{"compound": "initially bare Al(100), then modified (added Cl: 3.1 per nm²)", "system": "recoil ejection of AlCl from the surface, kick along the outward normal to the group fragment of 1 Al and 1 Cl as a whole, which has 1 Al-Al and 2 Al-Cl bonds to the surface and whose Al lies 1.87 Å below the highest atom, 1.27 nm² cell at 0 K, one trajectory after a recoil of 5.009 eV", "method": "r2SCAN molecular dynamics", "force pulling the fragment of 1 Al and 1 Cl back (at 14.4 fs) [eV/Å]": 2.17, "force pulling the fragment of 1 Al and 1 Cl back (at 28.84 fs) [eV/Å]": 2.66, "force pulling the fragment of 1 Al and 1 Cl back (at 48.31 fs) [eV/Å]": 2.22, "force pulling the fragment of 1 Al and 1 Cl back (at 69.93 fs) [eV/Å]": 1.55, "force pulling the fragment of 1 Al and 1 Cl back (at 108.89 fs) [eV/Å]": 0.84, "force pulling the fragment of 1 Al and 1 Cl back (at 175.11 fs) [eV/Å]": 0.20}